Calculated properties

When ZrTi7O16 (Immm) is calculated with r²SCANh, the formation energy from the elements is -3.38 eV atom⁻¹. We ran HSE06+D3 on ordered ZnTe₀.₂₅Se₀.₅S₀.₂₅ (I4̄2m, no. 121) and found that its formation energy from the elements is -0.77 eV atom⁻¹.